Calculated properties

formula	space group	case	functional	remark	surface energy [J/m²]
intermetallic Nb₄V₃Mn₁₁	No. 164	(101̄4)-oriented surface	DFT-PBEsol	-	3.18
magnesium aluminum selenide (MgAl₂Se₄)	No. 62	(121)-oriented surface	r2SCAN+rVV10	-	0.61
strontium copper arsenide (SrCu₄As₂)	No. 166	(101̄7)-oriented surface	DFT-r2SCAN	-	0.81
intermetallic Ti₃Mn₄Al	No. 123	(110)-oriented surface	DFT-r2SCAN	-	1.74
NbCr4C2N	R-3m	(01-15) surface	DFT-r2SCAN	-	1.98
Sn₃Pb₅TiRb₂Cs₁₀S₄	No. 1	(001)-oriented surface	r2SCAN+rVV10	may be polar	0.24
Ti₂AgLiN₂S₂	No. 25	(001)-oriented surface	DFT-r2SCAN	-	0.36
intermetallic FeCo₃	No. 187	(101̄1)-oriented surface	DFT-r2SCAN	-	2.35
SRO	No. 62	(210)-oriented surface	DFT-r2SCAN	-	1.46
niobium nickel silicide (NbNiSi)	No. 62	(013)-oriented surface, no spin	DFT-r2SCAN	-	2.59
PrB₂O₄Cl	No. 2	(001)-oriented surface	r2SCAN+rVV10	-	0.43
Nb3W3Mn7	R3m	(01-12) surface	DFT-r2SCAN	-	2.51
calcium scandate	No. 62	(302)-oriented surface	DFT-r2SCAN	-	1.41
NbIr₂Ba₃KO₁₂	No. 160	(0001)-oriented surface	DFT-r2SCAN	-	0.47
magnesium mercury zinc sulfide (MgHg₄Zn₃S₈)	No. 81	(101)-oriented surface	r2SCAN+rVV10	-	0.66
Cs2NiAs2	Cmcm	(110) surface, no spin	DFT-r2SCAN	-	0.21
calcium lead cadmium oxide (CaPb₂Cd₅O₈)	No. 139	(001)-oriented surface	DFT-r2SCAN	-	0.23
MgPo	P63mc	(10-10) surface	DFT-r2SCAN	-	0.27
Li₂Se₂O₇	No. 2	(011)-oriented surface	DFT-r2SCAN	-	0.22
intermetallic FeRhPd₆	No. 225	(100)-oriented surface	DFT-r2SCAN	-	1.88
manganese iron gallium germanide (Mn₂Fe₂GaGe)	No. 156	(101̄2)-oriented surface	DFT-r2SCAN	-	1.48
Cs4(OCN)Cl3	I4mm	(213) surface	DFT-r2SCAN	-	0.15
niobium molybdenum bismuth antimonide (Nb₅MoBiSb)	No. 25	(211)-oriented surface	DFT-r2SCAN	-	1.97
Ba₂SiB₂F₁₄	No. 1	(11̄0)-oriented surface	DFT-r2SCAN	-	0.27